Computed values

## hexagonal CdK6O4 (P6_3mc, No. 186)
r2SCAN results
bulk-to-shear modulus ratio: 2.25
longitudinal speed of sound: 4.41 km s⁻¹
transverse speed of sound: 2.33 km s⁻¹
mean sound speed: 2.61 km s⁻¹
Debye temperature: 288 K
minimum lattice thermal conductivity κ_min: 0.70 W m⁻¹ K⁻¹

## tetragonal Ir5Co4 (I4/mmm, No. 139)
r2SCAN results
Co 3d PDOS per atom integrated over occupied states: 7.7
DOS-weighted average of E − E_F over occupied Co 3d states: -2.70 eV
Ir 5d PDOS per atom integrated over occupied states: 7.9
DOS-weighted average of E − E_F over occupied Ir 5d states: -3.79 eV

## CsCl-type AgLa (Pm-3m, No. 221)
r2SCAN results
remark: metallic, and in good metals electrons carry most of the heat
bulk-to-shear modulus ratio: 3.08
longitudinal speed of sound: 3.28 km s⁻¹
transverse speed of sound: 1.56 km s⁻¹
mean sound speed: 1.76 km s⁻¹
Debye temperature: 173 K
minimum lattice thermal conductivity κ_min: 0.39 W m⁻¹ K⁻¹
experiment: Debye temperature 125 K (cubic, calorimetric)

## monoclinic SnHgAg2SeS3 (Cm, No. 8)
r2SCAN+rVV10 results
electron m* (∥ b): 0.068 m_e
m_e* (6° from [100]): 0.074 m_e
electron effective mass at 6° from c*: 0.10 m_e

## orthorhombic CuIrZr (Cmcm, No. 63)
r2SCAN results
perceptual lightness L*: 78
a* value: 2
CIELAB b*: 3
C* value in CIELAB color space: 4

## tetragonal Zr2ScSb2 (P4/mbm, No. 127)
r2SCAN results
Sb 5p PDOS per atom integrated over occupied states: 3.7
DOS-weighted average of E − E_F over occupied Sb 5p states: -3.59 eV

## rhombohedral Bi2BaAs2 (R-3m, No. 166)
r2SCAN+rVV10 results
shortest Bi–As distance: 2.90 Å
shortest Ba–As distance: 3.35 Å

## monoclinic Nb2HfMgN4 (P2/m, No. 10)
r2SCAN results
elastic constant C11: 469 GPa
elastic constant C12: 143 GPa
elastic constant C13: 203 GPa
elastic constant C22: 480 GPa
elastic constant C23: 174 GPa
elastic constant C33: 439 GPa